compound, space group, system, method, result
FeNi2, I4/mmm, -, EAM (force field), elastic stiffness constant C44 241.4 GPa; Poisson's ratio (Hill) 0.284; longitudinal sound velocity v_l (polycrystalline) 7.125 km s⁻¹; v_t (polycrystal) 3.913 km s⁻¹; θ_D^el 593.4 K
Ru2NiAl3, Pmmm, +0.75% [100] uniaxial strain, PET-MAD-S 1.6 (machine-learned potential), volume per atom 13 A^3/atom
RuTiV2O8, Cm, -, DFT (PBEsol), ρ 4.593 g/cc; mean nearest-neighbour distance 1.814 Å; a 12.10 Å; b-axis lattice constant 3.757 Å; unit cell dimension c 6.380 Å; β angle of the conventional unit cell 109.2 deg
Ti2NbTa2C5, R3m, at a pressure of 4.5 GPa, AM05, electronic density of states near the Fermi level (within about 0.2 eV) 0.303 states/eV per atom
H2ZnO2, -, "ultrathin sheet, biaxially strained in plane by +2%", PBE+D3, calculated energy gap 2.9 eV
ScNbSe4, P-6m2, -, PBE+D3(BJ), enthalpy of formation -0.9 eV atom⁻¹
delta-TaN, -, -, DFT (PBE), density of states at the Fermi energy 0.428 states/eV per atom; average band velocity magnitude at E_F 9.284 10⁵ m/s
H4MgCdO4, -, "ultrathin sheet, biaxially strained in plane by +4%", DFT (PBE), E_vac − E_CBM 1.6 eV